DFT results

When Mg2MnRuN4 in C2221 is calculated with r2SCAN, the net magnetic moment μ is 0.00 μB per atom. When CdTe (100) in Pbca is calculated with r2SCAN+rVV10, the specific surface energy is 0.26 J m⁻². We ran r2SCAN on TlPd2TiO5 in Cmmm and found that its crystallographic density Dx is 7.85 g/cm^3, its energy above the convex hull of competing phases is 109 meV atom⁻¹, its atomisation energy per atom is 4.73 eV per atom and its electronic density of states at the Fermi level N(EF) is 0.25 per eV per atom. We ran r2SCAN on HfGe5 in Cmcm (no spin) and found that its crystallographic density Dx is 7.32 g/cm^3 and its electronic density of states at the Fermi level N(EF) is 0.179 per eV per atom. We ran r2SCAN+U on Zn4MnO5 in R3m and found that its formation energy per atom is -1.75 eV per atom. When Ni2InBi3 in Cmcm is calculated with r2SCAN+rVV10, the average volume per atom is 22.9 Å³/atom. We ran r2SCAN on Hf2TiN4 in Pnma and found that its calculated minimum direct energy gap is 0.10 eV. When Ba5C2F2 in Cm is calculated with r2SCAN, the crystallographic density Dx is 4.00 g/cm^3, the atomisation energy per atom is 4.44 eV per atom and the electronic density of states at the Fermi level N(EF) is 0.16 per eV per atom. We ran r2SCAN on Sr3Y2Si3 in Cmce (remark: the magnetic order is undecided) and found that its largest local moment is 0.08 Bohr magnetons, its spontaneous magnetization is 0.04 T and its spin polarization ratio at the Fermi energy (absolute value) is 35 %. When Y2Mn2O5 in Cm is calculated with r2SCAN+U, the average volume per atom is 14.2 Å³/atom. We ran r2SCAN+U on Ca2CuO3 in Immm and found that its modulus of rigidity is 71 GPa and its Young's modulus is 179 GPa. We ran r2SCAN on ZnAl2S4 in I-4 and found that its modulus of rigidity is 32 GPa and its Young's modulus is 79 GPa.